Crystal, Space group, Case, Functional, Remark, Result
Y4AlS3, Cmmm, -, OFR2, -, density of states within about 0.4 eV of the Fermi level 0.366 states/eV per atom
MnSe2O5(001), "C2/c, no. 15", 7.6 Å film, r2SCAN+rVV10, doubtful: it includes the strain energy of another functional's geometry, surface energy 0.37 J/m²
Rb2CaCdF6, "Fm-3m, no. 225", "point defect Ca_i[0], 40-atom cell, from the pure elements", AM05, doubtful: it includes the strain energy of another functional's geometry, formation energy 3.42 eV
Ir8Cu2Al5Ga, Amm2, -, PET-OMAD-S (machine-learned potential), -, transverse speed of sound in a polycrystal 2.644 km/s; elastic Debye temperature 372.2 K